With r2SCAN+rVV10, we obtain for Ba2Zn5Mn2As2Te4Se2 (space group P-4m2, tetragonal) a computed band-gap energy of 0.69 eV. Calculations on CrI2 (space group Cmc21) with HSE06 yield a computed band-gap energy of 2.46 eV.